We ran DFT-r2SCAN on an In atom (bonded to 5 O; 3.65 Å from the defect) at an O vacancy with one H 2.3 Å away (charge -1; as H on metal; the missing O was bonded to 1 In and 2 Ga; the metals nearest to the vacant site are Ga at 1.7 Å, In at 1.7 Å, Ga at 2.2 Å, Zn at 3.2 Å and In at 3.2 Å) in amorphous In-Ga-Zn oxide (In:Ga:Zn = 2:1:1) (remark: not checked against measurements; a learned potential made the glass; it may ionize in a larger cell; metals trap two of the electrons, and in HSE06 such forms are almost never as stable as charge +1; without the cell's charged background, about 0.2 eV higher per unit of positive charge; with the core hole its sign may differ) and found that its ΔE_B(In 1s, initial state) with respect to the pristine-film In average is 0.29 eV and its initial-state contribution to the In 1s binding energy shift, referenced to the same atom with no defect present is 0.06 eV.